First-principles data

A surface Co atom (bonded to H and 9 Co; level with the adsorbate-free surface's top heavy atom; one of 2 alike) beside reacted PhSH (split into C6H5S (on Co) and H (on Co)) on clean Co(0001) surface (coverage 1.19 per nm²) was studied in r2SCAN ΔSCF on r2SCAN+rVV10 geometries (remark: its lab check passed, but had no case like this; other products may be lower; about the mean of a spin-split line), where its ΔBE(Co 2p3/2) vs. the substrate peak equals -0.04 eV, its Co 2p3/2 XPS shift due to initial-state effects, measured from the substrate's own peak equals -0.06 eV and its final-state contribution to the Co 2p3/2 core-level shift relative to the substrate peak equals 0.02 eV.

A surface Co atom (bonded to 7 Si, and to 2 C of the adsorbate; 0.4 Å below the adsorbate-free surface's top heavy atom; one of 3 alike) beside intact adsorbed benzene on bare CoSi2(111), ending in a Si-Co-Si trilayer (coverage 0.91 per nm²) was studied in r2SCAN ΔSCF on r2SCAN+rVV10 geometries (remark: its lab check passed, but had no case like this), where its ΔBE(Co 2p3/2) vs. the substrate peak equals 0.12 eV, its Co 2p3/2 XPS shift due to initial-state effects, measured from the substrate's own peak equals 0.33 eV and its final-state contribution to the Co 2p3/2 core-level shift relative to the substrate peak equals -0.21 eV.